{"formula": "OH-terminated amorphous HfO2 (6.7 OH nm⁻²)", "case": "band of the antisymmetric Si-C stretch of CH3 bonded to Si (mixed with the rock of CH3 bonded to Si; 2 modes per cell) at the reacting site after the step O-H* + SiMe3(NMe2) → O-SiMe3* + HNMe2, A_cell = 1.2 nm²", "xc": "rev-vdW-DF2", "remark": "such values missed their lab check in r2SCAN+rVV10; one small patch, and a learned potential made the glass; the product may have lower forms", "harmonic wavenumber (intensity-weighted mean) [cm-1]": 660}
{"formula": "amorphous In-Ga-Zn-O (In:Ga:Zn = 10:1:1)", "case": "Ga atom (neighbours O at 1.83, 1.84, 1.86 and 1.87 Å; nearest metal In at 3.21 Å), quenched, defect-free, sample ID 7", "xc": "LAK ΔSCF on r2SCAN geometries", "remark": "not checked against measurements; a learned potential made the glass", "core-level Ga 2p binding-energy shift (relative to its element's mean in the defect-free film) [eV]": -0.12}
{"formula": "zinc blende ZnO with Na on 8.33% of the cation sites and Y on 8.33% of the cation sites", "case": "stress-free, one quasi-random Zn40Na4Y4O48 cell", "xc": "GGA-PBEsol", "remark": "not checked against measurements", "lattice constant a [Å]": 4.629}
{"formula": "fluorinated wurtzite ZnO(10-10) with 11.9 F per nm²", "case": "surface Zn atom (bonded to O and 2 F, and to O of the adsorbate; 0.3 Å below the adsorbate-free surface's top heavy atom) beside intact adsorbed hexafluoroacetylacetone (enol), adsorbate coverage of 0.75 per nm²", "xc": "PBEsol ΔSCF on r2SCAN+rVV10 geometries", "remark": "its lab check passed, but had no case like this; the surface is metastable, as it has a lower form; at best metastable, as a reacted form is lower; a bond of the surface opens", "core-level Zn 2p3/2 binding-energy shift (relative to the substrate's own line) [eV]": 0.66}
{"formula": "W", "sg": "Pm-3n", "case": "A15 structure, in shear on (001) along [110], other stresses relaxed", "xc": "r²SCAN", "remark": "the structure may change to another form before the highest stress; past the first instability in r2SCAN", "distance between the W-W neighbours that the load stretches most (at 29.8% shear strain) [Å]": 3.130, "distance between the W-W neighbours that the load stretches most (at 31.5% shear strain) [Å]": 3.144, "distance between the W-W neighbours that the load stretches most (at 35% shear strain) [Å]": 3.181, "distance between the W-W neighbours that the load stretches most (at 38.5% shear strain) [Å]": 3.234, "distance between the W-W neighbours that the load stretches most (at 42% shear strain) [Å]": 3.310, "distance between the W-W neighbours that the load stretches most (at 43.8% shear strain) [Å]": 3.359}
{"formula": "aqueous-phase H2SO5 oxidation of the Si-Si bond in SiH2-Si on a silicon (100) surface modeled by an edge of a ten-atom silicon cage with H termination", "case": "concerted oxidation pathway, 3 extra explicit waters, 1 mol L⁻¹ pre-associated etchant", "xc": "r2SCAN-D4/SMD//B3LYP-D4", "remark": "this method missed its lab check", "Gibbs energy of the reactant complex relative to the separated reactants (25 °C) [kJ/mol]": 34.7, "Gibbs energy of the transition state relative to the separated reactants (2 Si-O bonds form, Si-Si breaks, O-O breaks and 2 H transfers, 25 °C) [kJ/mol]": 97.9, "Gibbs energy of the product complex relative to the separated reactants (25 °C) [kJ/mol]": -422.0}
{"formula": "amorphous In-Zn mixed oxide with a molar In-to-Zn ratio of 1:2", "case": "In atom (bonded to 4 O; to 5 O without the defect; 1.81 Å from the defect) at an O vacancy (charge 0; the missing O was bonded to 2 In and 1 Zn; nearest metals Zn at 1.6 Å, In at 1.7 Å, In at 1.8 Å, In at 3.3 Å and Zn at 3.6 Å)", "xc": "r²SCAN", "remark": "such values missed their lab check, which had only other elements; a learned potential made the glass", "quadrupole coupling C_Q of ¹¹⁵In [MHz]": -109, "field-gradient asymmetry η": 0.74}
{"formula": "ferroelectric o-phase (Pca21) Hf0.5Zr0.5O2 (001) layer between two grounded Mo (110) contacts", "case": "8 cation planes thick, ordered alloy, bcc Mo strained to fit the film, abrupt single-domain model, polarization counted from cubic fluorite, with Ti in place of the metal of the electrode's first plane at its top interface, polarized away from the top interface, at the interface that the polarization points toward", "xc": "r2SCAN+rVV10", "remark": "not checked against measurements", "areal density of contacts from the film's O to the electrode's Mo [per nm²]": 11.4, "shortest length of contacts from the film's O to the electrode's Mo [Å]": 2.12, "mean length of contacts from the film's O to the electrode's Mo [Å]": 2.18, "areal density of contacts from the film's Zr to the electrode's Mo [per nm²]": 13.9, "shortest length of contacts from the film's Zr to the electrode's Mo [Å]": 2.79, "mean length of contacts from the film's Zr to the electrode's Mo [Å]": 3.17}
{"formula": "anatase TiO2", "sg": "I41/amd", "case": "vanadium (V, which isn't a vacancy) on Ti's site, charge -1, spin 1, about C2v symmetry, nucleus: V with 6 O at 1.93 to 2.07 Å, part of the defect and with the most spin", "xc": "r2SCAN on HSE06 geometries", "net spin on the atom (in its Voronoi cell) [electrons]": 1.660}
{"formula": "F-covered monoclinic ZrO2(-111), 18.0 F atoms/nm²", "case": "ligand transfer F* + Zn(C2H5)2 → C2H5* + ZnF(C2H5), which hands C2H5 to a top Zr atom (originally bonded to 5 F and 3 O), A = 1.33 nm² per surface cell", "xc": "RPBE//r2SCAN+rVV10", "remark": "not checked against measurements; the starting site has a lower form; the surface is metastable, as it has a lower form", "adsorption energy before reaction (negative if bound) [eV]": 0.53, "reaction energy (from the separated reactants to the separated products) [eV]": 1.27, "reaction energy (from the separated reactants to the adsorbed products, before desorption) [eV]": 1.56, "desorption energy of the gaseous product [eV]": -0.29}
{"formula": "AlN(10-10) (one OH per top Al, one H per top N) after HCl adsorption of 8.6 nm⁻²", "case": "A = 0.93 nm² per surface cell", "xc": "HSE06//r2SCAN+rVV10", "remark": "a rebuilt layer, which a real surface needn't reach; the starting surface has a lower form", "highest occupied level of the slab's upper half (relative to vacuum) [eV]": -7.12, "lowest unoccupied level of the slab's upper half (relative to vacuum) [eV]": -2.43}
{"formula": "single F adatom on the Mo(100) surface", "xc": "transition-state theory on r2SCAN+rVV10 with PBEsol's prefactor", "remark": "this method missed its lab check on barriers; the slab's magnetism may be an artefact", "rate per path of hopping in the easiest direction (25 °C) [s⁻¹]": 7.8e+09, "rate per path of hopping in the easiest direction (100 °C) [s⁻¹]": 3.1e+10, "rate per path of hopping in the easiest direction (250 °C) [s⁻¹]": 1.5e+11}